Relaxed structures from a DFT study of these cases:
- a Si vacancy with added H near the interface of nitrided SiO2 on 4H-SiC(11-20)
- a Si vacancy near the interface of nitrided SiO2 on 4H-SiC(11-20)

They can include metastable forms and reference structures, such as a clean host or a free molecule. Learned potentials proposed many of the starting structures, and made any amorphous part.

A periodic cell (C68H5N12O60Si106, charge +1), relaxed in r2SCAN:
251
Lattice="10.6618 0 0 0 10.0772 0 0.2082 1.0451 27.3764" pbc="T T T"
Si 2.631 0.177 0.593
C 2.721 2.138 0.561
Si 0.946 2.89 0.632
Si 8.013 0.409 0.723
Si 9.946 5.394 0.679
Si 6.193 7.826 0.709
C 6.299 9.699 0.701
Si 6.266 2.863 0.78
Si 4.584 5.296 0.775
Si 0.93 7.85 0.77
N 7.85 2.16 0.912
N 6.208 4.616 0.901
N 0.871 4.652 0.855
N 4.62 7.047 0.91
N 10.005 7.144 0.904
N 1.001 9.613 0.852
C 0.038 2.137 2.133
C 8.93 4.677 2.127
C 3.614 9.669 2.129
Si 0.07 0.249 2.166
Si 5.37 0.274 2.195
C 5.344 2.157 2.247
Si 3.579 2.754 2.198
Si 8.909 2.787 2.173
C 3.578 4.651 2.221
Si 1.815 5.283 2.2
Si 7.161 5.295 2.197
C 1.868 7.164 2.224
C 7.199 7.182 2.158
Si 3.639 7.763 2.205
Si 8.974 7.809 2.179
C 8.957 9.71 2.159
Si 2.714 0.23 3.705
Si 8.064 0.259 3.731
C 2.69 2.129 3.728
Si 0.914 2.762 3.718
Si 9.816 5.293 3.724
Si 6.29 7.81 3.73
C 0.933 9.697 3.741
C 6.281 9.701 3.73
C 8.059 2.161 3.753
Si 6.267 2.778 3.76
C 0.929 4.655 3.75
C 6.28 4.672 3.763
Si 4.489 5.285 3.759
C 4.511 7.186 3.769
C 9.823 7.194 3.755
Si 0.95 7.805 3.751
Si 0.055 0.251 5.277
Si 5.388 0.252 5.265
C 0.045 2.144 5.278
C 5.377 2.146 5.292
Si 3.595 2.762 5.27
Si 8.934 2.772 5.287
C 3.598 4.652 5.293
C 8.934 4.662 5.279
Si 1.82 5.283 5.281
Si 7.159 5.293 5.29
C 1.833 7.181 5.29
C 7.168 7.188 5.284
Si 3.611 7.809 5.285
Si 8.942 7.812 5.285
C 3.608 9.697 5.266
C 8.939 9.7 5.281
C 2.712 2.145 6.823
C 8.043 2.148 6.834
Si 0.935 2.768 6.813
Si 6.266 2.774 6.82
C 0.936 4.656 6.827
C 6.269 4.663 6.834
Si 4.491 5.287 6.822
Si 9.824 5.289 6.817
C 4.494 7.185 6.831
C 9.828 7.185 6.829
Si 0.942 7.81 6.814
Si 6.265 7.816 6.808
C 0.941 9.697 6.828
C 6.271 9.7 6.813
Si 2.716 10.33 6.807
Si 8.05 10.331 6.815
Si 5.382 10.337 8.337
C 10.709 2.144 8.362
C 5.377 2.152 8.359
Si 3.6 2.773 8.36
Si 8.933 2.767 8.367
C 3.603 4.661 8.366
C 8.934 4.656 8.367
Si 1.824 5.287 8.355
Si 7.161 5.289 8.364
C 1.828 7.183 8.352
C 7.164 7.185 8.354
Si 3.605 7.814 8.356
Si 8.937 7.811 8.357
C 3.605 9.702 8.359
C 8.939 9.697 8.365
Si 10.715 10.33 8.364
C 2.708 2.148 9.913
C 8.043 2.145 9.921
Si 0.929 2.763 9.9
Si 6.266 2.773 9.889
C 0.934 4.652 9.899
C 6.271 4.663 9.908
Si 4.497 5.288 9.895
Si 9.817 5.276 9.905
C 4.504 7.189 9.905
C 9.826 7.175 9.897
Si 0.947 7.812 9.876
Si 6.262 7.838 9.89
C 0.944 9.696 9.921
C 6.275 9.711 9.874
Si 2.716 10.335 9.897
Si 8.058 10.329 9.901
C 7.265 7.146 11.288
C 10.712 2.137 11.448
C 5.378 2.181 11.428
C 3.62 4.662 11.433
Si 1.834 5.271 11.421
C 1.839 7.184 11.391
Si 3.615 7.84 11.416
C 3.605 9.719 11.45
Si 5.387 10.342 11.389
Si 8.925 2.744 11.47
Si 3.586 2.772 11.454
C 8.931 4.643 11.466
Si 7.151 5.279 11.459
Si 8.989 7.829 11.466
C 8.956 9.705 11.451
Si 10.732 10.321 11.476
Si 1.02 7.806 12.949
C 6.289 9.899 12.918
C 2.679 2.153 13.046
Si 0.903 2.723 13.015
Si 6.253 2.773 12.996
C 0.95 4.629 12.977
C 6.28 4.688 13.039
Si 4.483 5.266 13
Si 9.86 5.28 12.976
C 4.301 7.139 13.021
C 9.921 7.171 12.975
Si 8.097 10.272 13.023
Si 2.717 10.353 13.009
C 8.026 2.131 13.062
C 0.97 9.682 13.083
H 6.684 7.597 14.09
N 2.113 7.092 14.179
N 10.596 2.001 14.332
N 5.24 2.166 14.293
N 3.522 4.61 14.32
Si 1.926 5.341 14.402
N 9.036 9.573 14.364
Si 5.359 10.484 14.405
Si 3.65 2.866 14.493
Si 7.277 5.341 14.524
N 7.454 7.067 14.478
Si 9.012 7.813 14.491
C 3.657 9.735 14.509
Si 9.019 2.758 14.568
C 9.041 4.659 14.572
Si 3.634 7.897 14.562
Si 10.625 10.331 14.583
H 3.149 10.114 15.407
O 6.361 10.063 15.584
O 0.99 5.16 15.731
H 8.44 2.256 15.832
O 6.461 4.819 15.817
O 9.807 7.117 15.754
Si 10.046 5.495 15.941
O 3.136 2.516 16.008
O 4.222 7.347 15.95
O 0.479 9.883 16.084
O 4.168 4.666 17.143
Si 5.758 5.004 17.248
Si 6.449 10.003 17.175
Si 3.345 3.305 17.436
O 9.589 5.039 17.417
Si 4.702 7.581 17.487
O 7.845 9.347 17.576
O 6.443 1.414 17.743
O 5.897 6.529 17.75
O 5.213 9.098 17.677
Si 0.573 9.948 17.729
O 0.435 1.422 18.125
O 1.913 3.57 18.101
O 2 9.391 18.245
O 6.417 3.975 18.29
O 4.237 2.464 18.502
O 3.49 7.314 18.511
O 10.124 9.123 18.585
Si 5.845 2.529 18.725
Si 0.966 2.638 19.032
Si 9.9 4.999 19.01
Si 8.567 9.261 19.019
O 0.461 6.019 19.331
Si 2.775 8.494 19.362
O 10.334 3.506 19.453
O 7.908 7.992 19.769
O 8.634 5.468 19.909
O 8.289 10.558 19.957
O 3.955 9.326 20.078
O 6.311 2.271 20.228
O 1.843 2.127 20.281
O 1.799 7.901 20.506
Si 0.676 6.776 20.755
Si 8.443 6.845 20.768
Si 7.228 1.169 20.983
O 9.909 7.391 21.226
Si 4.578 9.771 21.5
O 6.17 10.113 21.481
Si 2.371 1.819 21.765
O 3.774 1.038 21.869
O 1.052 5.705 21.913
O 7.467 6.618 22.024
O 8.074 1.949 22.123
O 1.192 0.955 22.476
O 4.303 8.569 22.545
O 2.648 3.163 22.628
O 9.695 4.109 22.641
O 7.014 4.209 22.93
Si 8.339 3.271 23.037
Si 0.19 5.147 23.172
Si 6.845 5.786 23.288
O 5.31 6.294 23.556
Si 4.944 7.869 23.85
O 10.186 6.362 23.976
O 6.395 8.525 24.062
Si 1.032 10.832 24.074
Si 2.321 3.384 24.198
O 1.206 4.534 24.259
O 10.143 10.713 24.441
O 1.916 9.574 24.528
O 8.595 2.786 24.569
O 7.696 5.976 24.663
O 1.661 2.047 24.824
O 7.566 10.523 25.017
O 3.61 3.743 25.087
Si 9.1 6.657 25.113
O 4.015 8.211 25.146
O 8.89 8.256 25.051
Si 8.902 1.331 25.192
Si 7.436 8.933 25.198
Si 2.857 9.164 25.773
Si 4.045 3.999 26.615
O 9.533 6.124 26.582
O 6.912 8.402 26.628
O 3.395 10.487 26.619
O 9.173 1.322 26.782
O 5.597 3.481 26.832
H 0.406 3.622 26.778
O 4.111 5.627 26.846
O 1.89 8.367 26.803
H 5.969 11.089 27.185

A periodic cell (C68H5N12O60Si106, charge +2, net moment 1 μB), relaxed in r2SCAN:
251
Lattice="10.6618 0 0 0 10.0772 0 0.2082 1.0451 27.3764" pbc="T T T"
Si 2.632 0.179 0.595
C 2.723 2.141 0.567
Si 0.948 2.893 0.634
Si 8.014 0.418 0.719
Si 9.945 5.398 0.676
Si 6.196 7.83 0.715
C 6.3 9.704 0.713
Si 6.266 2.869 0.789
Si 4.584 5.3 0.777
Si 0.93 7.853 0.774
N 7.85 2.166 0.924
N 6.207 4.62 0.911
N 0.87 4.655 0.862
N 4.622 7.051 0.917
N 10.004 7.147 0.912
N 1.002 9.616 0.861
C 0.039 2.142 2.141
C 8.929 4.683 2.134
C 3.614 9.673 2.14
Si 0.07 0.254 2.172
Si 5.371 0.278 2.207
Si 3.578 2.757 2.201
Si 8.91 2.793 2.179
C 3.577 4.655 2.226
Si 1.813 5.287 2.203
Si 7.16 5.3 2.203
C 1.867 7.168 2.234
C 7.197 7.188 2.172
Si 3.639 7.768 2.209
Si 8.973 7.814 2.185
C 8.957 9.716 2.164
C 5.344 2.161 2.259
Si 2.713 0.234 3.711
Si 8.064 0.264 3.738
C 2.69 2.133 3.737
Si 0.914 2.767 3.722
Si 9.815 5.299 3.727
Si 6.29 7.814 3.742
C 8.06 2.166 3.765
Si 6.268 2.782 3.768
C 0.928 4.66 3.758
C 6.279 4.676 3.774
Si 4.488 5.289 3.76
C 4.509 7.19 3.777
C 9.821 7.2 3.768
Si 0.949 7.809 3.758
C 0.932 9.702 3.755
C 6.281 9.706 3.752
Si 0.053 0.257 5.287
Si 5.386 0.256 5.286
C 0.045 2.149 5.289
C 5.377 2.15 5.308
Si 3.594 2.767 5.273
Si 8.935 2.778 5.293
C 3.597 4.656 5.299
C 8.933 4.668 5.29
Si 1.819 5.289 5.284
Si 7.158 5.298 5.295
C 1.83 7.187 5.305
C 7.165 7.194 5.306
Si 3.609 7.813 5.286
Si 8.939 7.817 5.296
C 3.607 9.701 5.282
C 8.936 9.705 5.301
Si 8.049 0.261 6.832
C 2.711 2.149 6.833
Si 0.935 2.774 6.817
Si 6.267 2.777 6.828
C 0.934 4.662 6.836
C 6.269 4.668 6.847
Si 4.489 5.291 6.819
Si 9.824 5.297 6.82
C 4.491 7.189 6.838
Si 0.934 7.814 6.824
Si 6.265 7.817 6.827
C 0.937 9.703 6.849
Si 2.712 10.336 6.814
C 8.044 2.154 6.85
C 9.821 7.192 6.852
C 6.27 9.703 6.859
Si 3.588 7.815 8.343
C 5.377 2.152 8.379
C 10.711 2.151 8.377
Si 3.598 2.775 8.362
Si 8.937 2.776 8.373
C 3.599 4.662 8.366
C 8.937 4.665 8.38
Si 1.82 5.292 8.357
Si 7.164 5.293 8.366
C 1.813 7.19 8.373
C 7.164 7.192 8.397
Si 8.938 7.818 8.377
C 3.598 9.704 8.38
C 8.934 9.704 8.398
Si 5.372 10.343 8.38
Si 10.711 10.338 8.379
C 2.712 2.152 9.927
C 8.045 2.153 9.938
Si 0.931 2.772 9.907
Si 6.269 2.778 9.891
C 0.937 4.662 9.912
C 6.273 4.663 9.911
Si 4.495 5.286 9.878
Si 9.821 5.289 9.91
C 4.496 7.189 9.881
Si 0.933 7.81 9.903
Si 6.239 7.829 9.877
Si 2.715 10.342 9.908
Si 8.049 10.343 9.923
C 9.793 7.19 9.95
C 0.93 9.699 9.954
C 6.275 9.706 9.981
C 5.393 2.195 11.445
C 3.632 4.671 11.427
Si 1.844 5.28 11.428
C 1.86 7.191 11.42
Si 3.624 7.83 11.375
C 10.712 2.145 11.466
Si 3.591 2.785 11.457
Si 8.936 2.765 11.469
C 8.936 4.661 11.473
Si 7.148 5.235 11.453
Si 8.935 7.813 11.5
C 3.615 9.711 11.476
C 8.896 9.699 11.499
Si 10.731 10.33 11.509
Si 5.374 10.398 11.488
C 7.056 7.17 11.553
C 6.083 7.568 12.508
C 4.759 7.181 12.896
C 2.689 2.163 13.045
Si 0.916 2.747 13.025
Si 6.277 2.801 12.999
C 0.965 4.649 12.987
C 6.318 4.663 13.043
Si 4.535 5.253 12.964
Si 9.872 5.287 12.986
C 9.895 7.179 12.999
Si 1.037 7.804 12.983
Si 2.71 10.359 13.011
C 8.045 2.147 13.09
C 0.968 9.689 13.102
Si 8.224 10.376 13.083
N 2.162 7.116 14.171
Si 5.391 10.523 14.22
N 10.614 2.022 14.346
N 5.258 2.181 14.278
N 3.556 4.648 14.293
Si 1.956 5.391 14.404
Si 3.733 7.84 14.401
N 9.064 9.597 14.396
C 3.74 9.692 14.408
Si 3.661 2.896 14.477
Si 7.292 5.335 14.536
N 7.442 7.1 14.52
Si 9.036 7.822 14.52
Si 9.047 2.788 14.602
C 9.059 4.679 14.582
Si 10.676 10.36 14.616
H 6.738 7.567 15.081
O 6.441 10.002 15.341
H 3.344 10.02 15.382
O 1.015 5.176 15.727
O 6.442 4.858 15.811
O 9.85 7.148 15.777
O 4.388 7.301 15.774
H 8.464 2.276 15.858
O 3.123 2.545 15.971
Si 10.08 5.517 15.957
O 0.538 9.905 16.089
Si 6.466 10.028 16.979
O 4.146 4.68 17.134
Si 5.733 5.023 17.249
Si 3.325 3.312 17.417
O 9.586 5.04 17.407
Si 4.701 7.607 17.351
O 5.201 9.142 17.446
O 6.41 1.457 17.497
O 7.827 9.361 17.475
O 5.876 6.559 17.728
Si 0.581 9.979 17.742
O 0.373 1.446 18.121
O 1.896 3.56 18.083
O 6.405 3.971 18.252
O 3.426 7.378 18.295
O 2.013 9.499 18.301
O 4.234 2.436 18.432
O 10.11 9.101 18.501
Si 5.846 2.494 18.606
Si 8.552 9.249 18.933
Si 0.943 2.647 19.033
Si 9.895 5.011 19.007
O 0.46 6.029 19.295
Si 2.809 8.496 19.305
O 10.32 3.522 19.454
O 7.899 7.98 19.682
O 8.629 5.483 19.896
O 8.3 10.542 19.874
O 4.079 9.194 20.012
O 6.316 2.176 20.087
O 1.821 2.135 20.273
O 1.845 7.878 20.443
Si 0.684 6.793 20.716
Si 8.445 6.876 20.734
Si 7.246 1.145 20.917
O 9.918 7.436 21.162
Si 4.619 9.724 21.449
O 6.207 10.092 21.456
O 3.773 0.984 21.728
Si 2.386 1.791 21.739
O 1.043 5.726 21.877
O 8.074 1.973 22.032
O 7.481 6.661 22.002
O 1.216 0.935 22.47
O 4.318 8.572 22.536
O 2.714 3.111 22.62
O 9.711 4.106 22.607
O 7.032 4.231 22.867
Si 8.344 3.274 22.98
Si 0.201 5.146 23.143
Si 6.861 5.801 23.256
O 5.323 6.297 23.533
Si 4.95 7.867 23.845
O 10.201 6.35 23.967
O 6.399 8.518 24.072
Si 1.038 10.829 24.07
Si 2.348 3.37 24.177
O 1.239 4.526 24.2
O 10.146 10.721 24.432
O 8.578 2.773 24.51
O 1.913 9.57 24.537
O 7.71 5.97 24.636
O 1.668 2.048 24.813
O 8.897 8.249 25.046
O 7.57 10.516 25.016
O 3.619 3.74 25.088
Si 9.11 6.649 25.101
O 4.014 8.207 25.14
Si 8.898 1.338 25.174
Si 7.445 8.928 25.203
Si 2.859 9.16 25.776
Si 4.048 4.001 26.616
O 9.536 6.124 26.579
O 6.927 8.404 26.64
O 3.396 10.484 26.627
O 9.163 1.352 26.769
O 5.598 3.483 26.843
H 0.407 3.625 26.781
O 1.895 8.365 26.813
O 4.111 5.629 26.85
H 5.963 11.094 27.201

A periodic cell (C68H5N12O60Si106, charge +3), relaxed in r2SCAN:
251
Lattice="10.6618 0 0 0 10.0772 0 0.2082 1.0451 27.3764" pbc="T T T"
Si 2.629 0.187 0.585
C 2.721 2.149 0.562
Si 0.947 2.903 0.625
Si 8.012 0.427 0.71
Si 9.943 5.406 0.67
Si 6.194 7.839 0.706
C 6.297 9.713 0.707
Si 6.266 2.879 0.781
Si 4.582 5.309 0.769
Si 0.927 7.862 0.768
N 7.848 2.175 0.922
N 6.205 4.63 0.91
N 0.867 4.663 0.861
N 4.62 7.06 0.914
N 10.001 7.155 0.911
N 0.999 9.625 0.859
C 0.037 2.152 2.138
C 8.927 4.693 2.133
C 3.611 9.683 2.136
Si 0.067 0.264 2.163
Si 5.368 0.289 2.197
Si 3.576 2.767 2.192
Si 8.909 2.803 2.172
C 3.575 4.665 2.223
Si 1.812 5.298 2.196
Si 7.159 5.311 2.196
C 1.864 7.178 2.232
C 7.194 7.198 2.169
Si 3.636 7.778 2.2
Si 8.969 7.824 2.178
C 8.954 9.726 2.162
C 5.343 2.171 2.256
Si 2.71 0.245 3.7
Si 8.061 0.275 3.729
C 2.688 2.143 3.734
Si 0.912 2.778 3.713
Si 9.813 5.309 3.72
Si 0.945 7.82 3.749
Si 6.286 7.825 3.73
C 6.278 9.716 3.747
C 8.058 2.176 3.764
Si 6.266 2.793 3.759
C 0.925 4.67 3.757
C 6.276 4.687 3.773
Si 4.485 5.3 3.751
C 4.506 7.2 3.773
C 9.818 7.21 3.766
C 0.929 9.712 3.752
Si 0.049 0.268 5.277
Si 5.382 0.269 5.272
C 0.043 2.16 5.288
C 5.375 2.162 5.306
Si 3.592 2.778 5.264
Si 8.934 2.789 5.285
C 3.594 4.667 5.298
C 8.93 4.679 5.289
Si 1.816 5.299 5.276
Si 7.156 5.309 5.287
C 1.827 7.197 5.302
C 7.162 7.205 5.302
Si 3.604 7.825 5.273
Si 8.936 7.829 5.287
C 3.604 9.713 5.277
C 8.933 9.716 5.298
Si 2.707 0.272 6.801
Si 8.046 0.274 6.822
C 2.709 2.162 6.833
Si 0.933 2.785 6.809
Si 6.267 2.79 6.819
C 0.932 4.672 6.836
C 6.266 4.68 6.849
Si 4.486 5.302 6.811
Si 9.822 5.307 6.812
C 4.487 7.2 6.832
Si 0.929 7.826 6.812
Si 6.258 7.831 6.808
C 0.934 9.714 6.846
C 8.042 2.166 6.851
C 9.816 7.202 6.851
C 6.266 9.716 6.853
Si 3.575 7.831 8.322
C 5.376 2.17 8.381
C 10.71 2.161 8.378
Si 3.594 2.788 8.356
Si 8.937 2.785 8.367
C 3.597 4.674 8.37
C 8.935 4.676 8.382
Si 1.816 5.302 8.352
Si 7.165 5.304 8.357
C 1.806 7.2 8.371
C 7.161 7.202 8.39
Si 8.935 7.832 8.367
C 3.594 9.719 8.376
C 8.931 9.715 8.397
Si 10.708 10.35 8.369
Si 5.366 10.362 8.361
Si 6.212 7.861 9.822
C 2.711 2.167 9.931
C 8.045 2.162 9.944
Si 0.927 2.78 9.904
Si 6.271 2.785 9.89
C 0.935 4.67 9.916
C 6.276 4.688 9.921
Si 4.49 5.298 9.874
Si 9.82 5.295 9.905
C 4.486 7.203 9.87
Si 0.927 7.822 9.892
Si 2.707 10.357 9.896
Si 8.05 10.352 9.917
C 9.785 7.196 9.951
C 0.926 9.709 9.952
C 6.273 9.719 9.971
Si 3.59 7.855 11.333
C 5.394 2.202 11.45
C 3.635 4.692 11.438
Si 1.837 5.285 11.431
C 1.85 7.197 11.419
C 10.712 2.151 11.471
Si 3.587 2.789 11.463
Si 8.935 2.761 11.476
C 8.939 4.671 11.484
Si 7.154 5.185 11.471
Si 8.982 7.826 11.507
C 3.609 9.722 11.472
C 8.891 9.699 11.503
Si 10.735 10.335 11.509
Si 5.363 10.411 11.463
C 7.038 7.221 11.559
C 6.022 7.362 12.418
C 4.761 7.199 12.882
Si 0.915 2.745 13.034
Si 6.283 2.782 13.012
C 0.968 4.649 12.992
Si 4.538 5.205 12.984
Si 9.877 5.285 13.003
C 9.896 7.178 13.009
Si 1.037 7.809 12.986
Si 2.708 10.361 13.012
C 8.051 2.143 13.1
C 2.691 2.163 13.052
C 6.324 4.653 13.06
C 0.969 9.69 13.106
Si 8.234 10.372 13.099
N 2.164 7.106 14.169
Si 5.398 10.505 14.246
N 5.26 2.16 14.281
N 3.56 4.638 14.304
N 10.62 2.019 14.353
Si 1.954 5.379 14.414
Si 3.706 7.836 14.445
N 9.074 9.592 14.406
C 3.742 9.679 14.404
Si 3.662 2.877 14.497
Si 9.046 7.818 14.549
Si 9.055 2.784 14.621
C 9.072 4.674 14.596
Si 7.31 5.329 14.574
N 7.467 7.084 14.566
Si 10.685 10.358 14.633
H 6.748 7.562 15.097
H 3.352 10.002 15.384
O 6.45 9.982 15.352
O 1.029 5.163 15.738
O 6.437 4.827 15.818
O 9.894 7.144 15.779
O 4.395 7.279 15.777
H 8.466 2.268 15.87
O 3.127 2.53 15.983
Si 10.096 5.512 15.981
O 0.557 9.893 16.093
Si 6.475 10.011 16.999
O 4.148 4.663 17.137
Si 5.736 4.999 17.265
Si 3.325 3.298 17.438
O 9.584 5.035 17.416
Si 4.709 7.587 17.369
O 5.205 9.121 17.439
O 6.403 1.444 17.498
O 7.839 9.348 17.482
O 5.885 6.539 17.727
Si 0.592 9.967 17.756
O 0.379 1.436 18.116
O 1.891 3.551 18.085
O 6.409 3.949 18.263
O 3.425 7.359 18.292
O 2.028 9.487 18.302
O 4.234 2.42 18.444
O 10.119 9.086 18.501
Si 5.847 2.473 18.623
Si 8.562 9.235 18.947
Si 0.94 2.635 19.041
Si 9.891 4.999 19.024
O 0.459 6.016 19.301
Si 2.816 8.48 19.314
O 10.311 3.505 19.452
O 7.901 7.965 19.682
O 8.623 5.471 19.903
O 8.309 10.53 19.881
O 4.096 9.164 20.011
O 6.32 2.153 20.096
O 1.822 2.124 20.272
O 1.844 7.867 20.443
Si 0.683 6.783 20.724
Si 8.442 6.865 20.744
Si 7.254 1.126 20.932
O 9.917 7.427 21.163
Si 4.626 9.707 21.452
O 6.215 10.07 21.46
O 3.779 0.971 21.707
Si 2.392 1.778 21.739
O 1.045 5.715 21.88
O 8.078 1.961 22.041
O 7.476 6.654 22.007
O 1.223 0.923 22.468
O 4.313 8.562 22.542
O 2.724 3.098 22.617
O 9.709 4.101 22.601
O 7.031 4.223 22.867
Si 8.344 3.269 22.983
Si 0.2 5.135 23.145
Si 6.856 5.791 23.261
O 5.32 6.289 23.54
Si 4.949 7.859 23.851
O 10.202 6.34 23.968
O 6.398 8.515 24.071
Si 1.041 10.822 24.068
Si 2.352 3.36 24.172
O 1.238 4.511 24.198
O 10.15 10.719 24.431
O 8.581 2.774 24.514
O 1.913 9.56 24.536
O 7.709 5.962 24.639
O 1.678 2.037 24.812
O 8.898 8.244 25.041
O 7.573 10.514 25.015
O 3.621 3.741 25.083
Si 9.108 6.645 25.096
O 4.018 8.203 25.148
Si 8.902 1.336 25.171
Si 7.447 8.926 25.197
Si 2.861 9.158 25.774
Si 4.048 4.008 26.607
O 9.533 6.126 26.579
O 6.932 8.406 26.64
O 3.395 10.485 26.626
O 9.166 1.354 26.768
O 5.598 3.49 26.841
H 0.402 3.632 26.776
O 4.109 5.635 26.847
O 1.897 8.367 26.816
H 5.962 11.103 27.193
